Computed values

r2SCAN predicts that Zr2ReCN (space group P4/nmm, no. 129) has a volume of 13.0 A^3/atom.
r2SCAN predicts that the calcium zirconium nitride Ca4ZrN3 (space group P2_1/m, no. 11) has a volume of 19.5 A^3/atom.